Computed values

Crystal; System; Theory; Remark; log10 of the upper-bound rate coefficient in s⁻¹ (300 °C, 100 Pa N₂ buffer gas)
gas-phase reaction Ru(tmm)(CO)3 → Ru(CO)3 + tmm; tmm: trimethylenemethane; a collision-limit estimate on ωB97M(2)//PBE0-D3(BJ) with Lindemann falloff; "not checked against measurements; far from the other functionals; a species has a lower, rearranged form; the products need a change of spin"; -22.5
the gas-phase reaction Al(N(CH3)2)2(MeCp) → AlH(N(CH3)2)2 + cyclo[C(CH2)CHCHCHCH]; -; transition-state theory on CCSD(T)//PBE0-D3(BJ) with Lindemann falloff; "the same calculation in ωB97M-V missed its lab check on main-group rates; a bond opens before this saddle, over an unknown barrier"; -5.7
gas-phase reaction cyclo[C(CH2CH3)CH2CH2CH2CH2CH] → cyclo[C(CH2CH3)CH2CH2CH2CHCH] + H; -; a collision-limit estimate on ωB97M-V//PBE0-D3(BJ) with Lindemann falloff; not checked against measurements; -14.6
gas-phase reaction SiI3OCH(CH2N(CH3)2)(CH3) → SiI2OCH(CH2N(CH3)2)(CH3) + I; -; a collision-limit estimate on r2SCAN-D4//PBE0-D3(BJ) with Lindemann falloff; not checked against measurements; -4.5
the gas-phase reaction Mo(CO)6 → Mo(CO)5 + CO; -; a collision-limit estimate on CCSD(T)//PBE0-D3(BJ) with Lindemann falloff; not checked against measurements; 4.1
gas-phase reaction MoOBr → MoBr + O; -; a collision-limit estimate on ωB97M(2)//PBE0-D3(BJ) with Lindemann falloff; not checked against measurements; -46.7
gas-phase reaction SiH3F → SiH2F + H; -; a collision-limit estimate on PBE0-D3(BJ) with Lindemann falloff; not checked against measurements; -20.0
gas-phase reaction Al(C2H5)F2 → Al(C2H5)F + F; -; a collision-limit estimate on ωB97M(2)//PBE0-D3(BJ) with Lindemann falloff; not checked against measurements; -42.4